Compound; Symmetry; Case; Method; Remark; Result
α-cristobalite SiO2(101) with 4.9 single silanols per nm²; -; band of the antisymmetric deformation of CH3 bonded to N (8 modes per cell) at the reacting site after the step O-H* + HfCp(NMe2)3 → O-Hf(C5H5)(NMe2)2* + HNMe2, 1.6 nm² cell; GGA-PBEsol; "not checked against measurements; the product may have lower forms; rough, from few k-points"; IR intensity per cell summed over both in-plane directions 93 km/mol
surface reaction MoCl5_ads + H_ads → MoCl4_ads + HCl_ads on Si-terminated tetragonal MoSi2(112); -; -; r2SCAN+rVV10//rev-vdW-DF2; this method puts whole depositions too far uphill; energy change of the surface reaction, each species adsorbed on its own 1.31 eV
SiH3(NMe2) adsorbed on Si(111), with one CH3 on each top Si atom; -; associative (non-dissociative) adsorption at 0.87 nm⁻²; RPBE-D3//r2SCAN+rVV10; not checked against measurements; adsorption energy, negative when adsorption is favourable -0.33 eV
molybdenum monophosphide (MoP); P-6m2, no. 187; free-standing 1.12 nm thick (10-10) film, 8-atomic-layer slab with inequivalent surfaces, ordered H overlayer adsorbed on the P-terminated top at a coverage of 9.7 atoms nm⁻², current in the [1-210] direction at 300 K; r²SCAN; not checked against measurements; "ballistic conductance per unit width for a Fermi level shift of -0.2 eV 7.85 G₀/nm; ballistic conductance per unit width for a Fermi level shift of -0.1 eV 7.66 G₀/nm; ballistic conductance per unit width for a Fermi level shift of +0.1 eV 7.21 G₀/nm; ballistic conductance per unit width for a Fermi level shift of +0.2 eV 7.50 G₀/nm"
H3O⁺-mediated Si–O bond hydrolysis in SiF3–OSi(OH)F2 (SiO2 cluster model) in aqueous solution; -; 3 extra explicit H2O, [etchant] = 1 M, associative pathway; ωB97M-V/C-PCM//B3LYP-D4; "this method missed its lab check; the change with temperature is unreliable; probably too high, as the hydronium must stay beside the bond"; "log10 of the per-bond transition state theory rate in s⁻¹ at 80 °C in 1 M etchant -3.6; log10 of the per-bond transition state theory rate in s⁻¹ at 160 °C in 1 M etchant -2.5"
a-InGaZnO (In:Ga:Zn = 5:1:3); -; In atom (bonded to 5 O at 2.07 to 2.20 Å), pristine, quenched model 3; HSE06 on r2SCAN geometries; "such values missed their lab check, which had only other elements; a learned potential made the glass"; C_Q(¹¹⁵In) -227 MHz
alpha-PbO2-type polymorph of TiO2 with 1 indium and 1 vanadium co-substituted for titanium in every 8 formula units; -; stress-free, lowest-energy arrangement identified; LDA; "the same calculation in r2SCAN+rVV10 missed its lab check; these methods wrongly put other TiO2 phases below rutile; the α-PbO2-type cell's phonons weren't tested"; E − E_rutile -56.9 meV per formula unit
aqueous cleavage of the Si-O bond of SiH-O at a corner of the cage Si4O6, whose other corners bear H (a cluster model of hydrogen silsesquioxane) by water; -; model with 3 extra explicit waters, reacting associatively in pure water; ωB97M-V/C-PCM//B3LYP-D4; this method missed its lab check; "Gibbs free energy barrier at 25 °C (largest rise from the reactants or any preceding minimum) 65.6 kJ/mol; log₁₀(k_TST/s⁻¹) per bond (pure H₂O, 25 °C) 1.3"
gas-phase reaction PMe2(OtBu) → PMe2 + OtBu; -; -; a collision-limit estimate on ωB97M(2)//PBE0-D3(BJ); not checked against measurements; "upper limit of log10 k∞ (k∞ in s⁻¹) at 200 °C -20.4; upper limit of log10 k∞ (k∞ in s⁻¹) at 300 °C -13.4; upper limit of log10 k∞ (k∞ in s⁻¹) at 400 °C -8.5"
hafnium zirconate (HfZrO4); Cmmm, no. 65; point defect Fe_Zr; HSE06; this charge state isn't settled; "r_min(Fe–O), charge state q = -2 2.11 angstrom; Fe off-site displacement, q = -2 0.00 angstrom"
bare (110) face of molybdenum; -; "MoCl5 adsorbed on a full inhibitor layer of benzaldehyde (bound by benzaldehyde → C7H5O* + ½ H2; 2.0 per nm²), cell footprint 1.54 nm²"; rev-vdW-DF2//r2SCAN+rVV10; not checked against measurements; energy of molecular adsorption, with negative values meaning bound -2.28 eV
twin boundary on (20-21) in WC-type TaN; -; -; RPBE; "not checked against measurements; a lower structure may exist"; grain-boundary energy, γ_GB 2.208 J/m2
bare (0001) face of ruthenium; -; reaction thiophene → C4H4S* (with its ring open), cell footprint 1.01 nm²; rev-vdW-DF2//r2SCAN+rVV10; not checked against measurements; reaction energy to the adsorbed products, relative to the separated reactants -3.63 eV
bare (0001) face of cobalt; -; "reaction [C4H7O]* + HfCl4 → Cl* + [C4H7O]HfCl3* at a full inhibitor layer of butanal (bound by butanal → C4H7O* + ½ H2; 6.1 per nm²), cell footprint 1.47 nm²"; r2SCAN+rVV10; not checked against measurements; reaction energy to the adsorbed products, relative to the separated reactants 1.94 eV
gas-phase dissociation AsMe2(iPr) → AsMe2 + iPr; -; -; ωB97M-V//ωB97X-D3(BJ); not checked against measurements; bond dissociation energy at 0 K 2.52 eV
oxygen vacancy (V_O) in amorphous indium zinc oxide with In:Zn = 1:3; -; site-averaged; HSE06 (relaxed in HSE06); "a learned potential made the glass; probably too shallow; leaves out levels buried in the valence band, so may be too shallow; some of its traps are shallow in r2SCAN, and may ionise in a larger cell"; filled Kohn-Sham defect level relative to the conduction band minimum, charge 0 -0.93 eV
single N2 molecule on freestanding graphene with a pore formed by removing one six-carbon ring and substituting O for the 6 edge atoms; -; -; transition-state theory on RPBE-D3(0) on r2SCAN+rVV10 geometries; "not checked against measurements; rough, by a factor of ten or more; no tunnelling"; "log₁₀ of the per-pore translocation rate in s⁻¹ from gas at 25 °C and 1 bar 0.6; log₁₀ of the per-pore translocation rate in s⁻¹ from gas at 400 °C and 1 bar 3.4"
aqueous GeHF2-SiH3 + F⁻ reaction (Ge–Si cleavage, SiGe cluster model); -; 3 extra explicit H2O, [etchant] = 1 M, associative pathway; r2SCAN-D4/SMD//B3LYP-D4; this method missed its lab check; "G_rel of the 4th TS (2 hydrogen transfers, 25 °C, zero at separated reactants) 114.4 kJ/mol; Gibbs free energy of the product complex relative to the separated reactants at 25 °C -29.2 kJ/mol"
A-type lanthanum sesquioxide; -; point defect Zn_La, spin-polarized, total moment 1 μB at charge state -2 and 0 μB at charge state -3; r²SCAN; one charge is never the lowest (negative U); "configuration-coordinate difference ΔQ between the q = -2 and q = -3 equilibrium geometries 4.69 amu^½ Å; maximum atomic displacement between charge states -2 and -3 0.46 angstrom"
a-Zr2Al2O7; -; reaction Al-O + NH3 → Al-NH2 + H-O of one molecule with one Al-O bond, for a representative 1.85 Å bond between the Al under attack (bound to 6 O) and the leaving-group O (bound to 2 Al and 1 Zr, at 111° and 114° to the bond); r2SCAN+rVV10; "not checked against measurements; a learned potential made the glass; other bonds change too; the search is unsure in glasses with a metal"; energy of the pre-reaction complex relative to the gas-phase molecule and the bare glass 2.25 eV
a-Ga-Zn-O (cation ratio Ga:Zn = 1:5); -; "O atom (bonded to 4 Zn; 3.94 Å from the defect) at an O vacancy (charge 0; the missing O was bonded to 4 Zn; nearest metals Zn at 1.5 Å, Zn at 1.7 Å, Zn at 2.0 Å, Zn at 2.1 Å and Zn at 2.8 Å)"; LAK on r2SCAN geometries; "such values missed their lab check; a learned potential made the glass"; C_Q(¹⁷O) -1.76 MHz
gas-phase dissociation MoMeF → MoF + CH3; -; -; ωB97M-V//ωB97X-D3(BJ); not checked against measurements; bond dissociation energy at 0 K 2.44 eV
bixbyite diindium trioxide; Ia-3, no. 206; point defect Li_In, on In bonded to 6 O at 2.19 Å on average, magnetization 1 μB per cell at charge -1 and 0 μB per cell at charge -2; HISS; "one charge is never the lowest (negative U); the host also self-traps holes; such barriers missed their lab check, and real ones can be far lower"; Marcus-theory energy barrier to hole capture, initial charge -2 0.07 eV
gas-phase dissociation TaF5(NHMe2)⁻ → TaF4(NHMe2)⁻ (as loosely held pieces) + F; -; -; ωB97M-V//ωB97X-D3(BJ); not checked against measurements; energy change on dissociation at 0 K 5.73 eV
aqueous [MoCl3(H2O)3]; -; octahedral, quartet; ωB97M-V/SMD//B3LYP-D4 with 12 explicit outer waters; -; total intrinsic atomic orbital (IAO) charge on the outer waters 0.29 e
dissociation of adsorbed TiHCl into adsorbed TiCl and H on the N/Ti-terminated TiN(100) surface; -; -; harmonic transition-state theory on r2SCAN+rVV10//rev-vdW-DF2; "the same calculation in rev-vdW-DF2 missed its lab check on barriers; the saddle has no imaginary mode on a rigid slab"; "log10 k_fwd (s⁻¹) at 200 °C -3.6; log10 k_fwd (s⁻¹) at 300 °C -0.7; log10 k_fwd (s⁻¹) at 400 °C 1.3; log10 of the backward rate constant in site⁻¹ s⁻¹ at 300 °C and unit coverages 9.3"
cluster of 2 Au atoms on a MoS2 monolayer; -; most stable cluster geometry obtained, surface reaction not included; GGA-PBEsol; the same calculation in r2SCAN+rVV10 missed its lab check; "binding energy per atom relative to isolated adatoms (positive = bound) 1.03 eV; detachment energy of one atom to an isolated adatom 2.06 eV; excess energy per atom relative to the bulk metal 1.72 eV; average energy per atom needed to remove all atoms of the cluster from the surface to vacuum as free atoms 2.02 eV"
gas-phase dissociative ionization e⁻ + SiH2(NHtBu)2 → SiH2(NHtBu) + NHtBu⁺ (rearranged) + 2 e⁻; -; -; r2SCAN-D4//ωB97X-D3(BJ); not checked against measurements; thermochemical threshold E_th(0 K) 8.98 eV
the gas-phase reaction Sn(SiCl3)Cl3 → SnCl3 + SiCl3; -; -; r2SCAN-D4//PBE0-D3(BJ); -; bond dissociation enthalpy at 298 K 225.7 kJ/mol
CaF2-type nickel disilicide; -; point defect Ga_Si; GGA-PBEsol; not checked against measurements; "formation energy change ΔE_form for a -1.5% hydrostatic change in cell volume 16 meV; formation energy change ΔE_form for a +1.5% hydrostatic change in cell volume -16 meV; ΔE_f at -2% biaxial strain in the (001) plane 23 meV; ΔE_f at +2% biaxial strain in the (001) plane 12 meV; strain-induced shift in formation energy, uniaxial stress along [100], ε = -1% 5 meV; strain-induced shift in formation energy, uniaxial stress along [100], ε = +1% 1 meV"
gas-phase DEA channel SnH2(thf) + e⁻ → SnH2⁻ + THF; -; thf: tetrahydrofuran; B2GP-PLYP-D3(BJ)//ωB97X-D3(BJ); not checked against measurements; thermochemical threshold E_th(0 K) -0.36 eV
palladium (Pd); Fm-3m, no. 225; slip by 1/6[11-2] on (111); r²SCAN; -; magnitude of the slip vector 1.596 angstrom